An O atom (neighbours Ga at 1.83 Å (which has 4 O), Zn at 2.05 Å (5 O), Zn at 2.20 Å (5 O), In at 2.27 Å (6 O); 3.55 Å from the defect) at an O vacancy (charge +2; the missing O was bonded to 1 In, 2 Ga and 1 Zn; nearest metals In at 2.4 Å, Ga at 2.5 Å, Zn at 2.5 Å, Ga at 2.7 Å and Ga at 3.3 Å) in InGaZnO$_4$ in a low-density amorphous state at 5.53 g/cm³ was studied in r2SCAN (remark: such values missed their lab check; a learned potential made the glass), where its ¹⁷O quadrupole coupling constant (C_Q) equals -3.60 MHz and its quadrupolar asymmetry parameter η$_Q$ equals 0.33.